amorphous In-Ga-Zn oxide (In:Ga:Zn = 1:2:1), Ga atom (bonded to 4 O; to 5 O without the defect; 2.45 Å from the defect) at an O vacancy holding two H (charge +2; as one H on metal and a hydroxyl; the missing O was bonded to 1 Ga and 3 Zn; nearest metals Zn at 1.8 Å, Zn at 1.9 Å, Zn at 2.1 Å, Ga at 2.4 Å and In at 3.4 Å)
functional: r2SCAN meta-GGA
remark: not checked against measurements; a learned potential made the glass; without the cell's charged background, about 0.2 eV higher per unit of positive charge; with the core hole its sign may differ
initial-state Ga 1s binding-energy shift (relative to its element's mean in the defect-free film): 0.02 eV
initial-state Ga 1s binding-energy shift (relative to the same atom without the defect): 0.40 eV

Mo(110), with half a layer of O in threefold hollows (2×1), C atom (bonded to 2 H, C and S) of intact adsorbed EtSH, coverage 0.89 per nm²
functional: r2SCAN on r2SCAN+rVV10 geometries
remark: at best metastable, as a reacted form is lower
Bader charge of C (ground state): -0.10 e
Bader charge of C (with the core hole, counting its charge): -1.08 e
adsorbate's gain of Bader electrons with the core hole (which overstates the charge transfer): 0.64